Simulation summary

When carbon-site tin (Sn_C) in 3C-SiC [F-43m, cubic] (q = +2, S = 2/2, without phonon–carrier scattering, n_def = 1×10²⁰ cm⁻³) is calculated with HSE06 (partly with r²SCAN force constants) + T-matrix and Boltzmann transport (remark: the same calculation in r2SCAN missed its lab check on dopants that give free carriers; the defect's scattering is probably a little low; leaves out scattering by the defect's spin or reorientation; may not be converged in the phonon mesh; rough, as its electronic state depends on the k-points), the κL at 200 K is 188 W/(m K), the κL at 400 K is 129 W/(m K) and the κL at 600 K is 100 W/(m K).
We ran harmonic transition-state theory on optB88-vdW//rev-vdW-DF2 on dissociation of adsorbed SiH3Cl into SiH3* and Cl* on the Ru/Si-terminated (110) surface of CsCl-type RuSi at a F precoverage of 12.3 nm⁻² (cell cross-section 0.97 nm^2) (remark: the same calculation in rev-vdW-DF2 missed its lab check on clean surfaces' barriers; the surface itself rearranges; the layer rearranges into a lower form than its reference; an adsorbed state may be short-lived; it may split as it lands; the layer has a lower arrangement that the search missed; the barrier may be far too high, as the path may not begin at the reactant's lowest pose; counts from the reactant's rearranged layer; the top may be too high, as its layer is in a higher form than the reactant's; may include a further rebuilding of the surface; only an estimate, as no saddle converged) and found that its decadic logarithm of the forward rate coefficient in s⁻¹ at 200 °C is -7.0, its decadic logarithm of the forward rate coefficient in s⁻¹ at 300 °C is -3.8 and its decadic logarithm of the forward rate coefficient in s⁻¹ at 400 °C is -1.6.
When a Si vacancy near the interface of nitrided SiO2 on the polar faces of 4H-SiC (3.2 Å into the 4H-SiC from interface 1, the Si face, (0001), of 4H-SiC against nitrided SiO2, at a site bonded to 4 C) is calculated with TASK (remark: one site in one model; a metastable level in HSE06; the defect moves or rebonds away from this site; its rebonding leaves an atom further out short of a bond; the same calculation in HSE06 missed its lab check), the defect level (+1/-1) above EV of 4H-SiC is 1.34 eV.
When a single Ir adatom at a close-packed step of Au(100) is calculated with DFT-PBEsol (remark: the adatom is metastable, as it's lower once it enters or rearranges the surface; functionals disagree on its spin), the total-energy difference, adatom at the base of the step minus adatom on the terrace is -0.294 eV.
We ran LAK on r²SCAN geometries on a Zn atom (bonded to 4 O; 2.76 Å from the defect) at two interstitial H from a split H2 (charge 0; as one H on metal and a hydroxyl; the metals nearest to either H are Ga at 1.6 Å, Ga at 2.4 Å, Ga at 2.5 Å, Zn at 2.8 Å and Ga at 3.0 Å) in amorphous Ga-Zn oxide (Ga:Zn = 5:1) (remark: such values missed their lab check; a learned potential made the glass; the sign means little, as η is near 1) and found that its C_Q (e²qQ/h) of ⁶⁷Zn is -12.8 MHz.
We ran DFT (r2SCAN) on an O atom (bonded to 2 Ga and 2 Zn; to 2 Ga and 1 Zn without the defect; 3.05 Å from the defect) at an O vacancy holding one H (charge +1; as H on metal; the missing O was bonded to 2 Ga and 1 Zn; nearest metals Ga at 1.6 Å, Ga at 2.0 Å, Zn at 2.5 Å, Zn at 3.1 Å and Zn at 3.3 Å) in amorphous gallium zinc oxide with an atomic Ga:Zn ratio of 1:1 (remark: not checked against measurements; a learned potential made the glass; without the cell's charged background, about 0.2 eV higher per unit of positive charge; with the core hole its sign may differ) and found that its O 1s BE shift (initial state only) vs. mean O BE of the defect-free film is 0.77 eV and its O 1s binding energy shift without final-state effects, relative to the same atom in the absence of the defect is 0.75 eV.
When amorphous Al2O3 with 14.4 S-for-O substitutions per nm² on its originally clean surface (1.11 nm^2 surface supercell) is calculated with r²SCAN+rVV10 (remark: a rebuilt layer, which a real surface needn't reach; one patch of a glass that a learned potential made; the slab may be too thin), the mean net Bader charge before modification, lifted surface Al atoms bonded to 4 added S atoms is 2.57 e and the Bader charge after modification (mean), lifted surface Al bonded to 4 added S is 2.38 e.
We ran PBEsol ΔSCF on r²SCAN geometries on Ba on Hf's site next to Sn on Hf's site in monoclinic HfO2 [P21/c] (charge -2, atom: O with 1 Sn at 1.95 Å, 1 Hf at 2.02 Å and 1 Ba at 2.39 Å, 1.9 Å from the defect) (remark: such values missed their lab check) and found that its oxygen 1s core-electron binding energy minus its value at the same site in the defect-free lattice is -0.78 eV and its O 1s core-level shift with respect to the site-averaged pristine bulk value is -1.02 eV.
When F trapped at a vacancy of C in Ta2AlC [P63/mmc] (F next to 3 Ta and 3 Al) is calculated with DFT (r2SCAN) (remark: not checked against measurements; a site further from the vacancy may bind it more), the vacancy trapping energy of interstitial fluorine neglecting zero-point energy (positive when trapping is favorable) is -0.87 eV and the ZPE-corrected binding energy of interstitial fluorine to the vacancy (positive for attraction) is -0.90 eV.
When the gas-phase oxidative addition Ru(CH3)Cp(CO) + HBr → RuH(CH3)CpBr(CO) is calculated with PBE0-D3(BJ)//ωB97X-D3(BJ) (remark: the same calculation in ωB97M-V missed its lab check on transition metals' reaction enthalpies; a species has a lower, rearranged form), the heat of reaction ΔH at 298 K is -124.6 kJ/mol.
We ran r²SCAN on r²SCAN+rVV10 geometries on an O atom (in C4O4W; bonded to C) of the adsorbed product of the step W(CO)5* → W(CO)4* + CO* (earlier: W(CO)6 dissociates at its bond to CO) on bare Ta(110) slab (at a coverage of 0.81/nm²) (remark: the product may have lower forms) and found that its ground-state partial charge on O from Bader analysis is -1.12 e.
When a Ge dangling bond (backed by two Si and one Ge) near the interface of SiO2 on relaxed Si0.5Ge0.5(001) (0.5 Å into the Si0.5Ge0.5 from interface 2, total charge 0, reaction: Ge-H + H2O → Ge-OH + H2) is calculated with HISS + transition-state theory with a kT/h prefactor (remark: one path at one site in one model; the products have a lower arrangement; not checked against measurements), the log10(k_reverse [s⁻¹]) at 125 °C, incl. ZPE is -2.3 and the log10(k_reverse [s⁻¹]) at 400 °C, incl. ZPE is 4.1.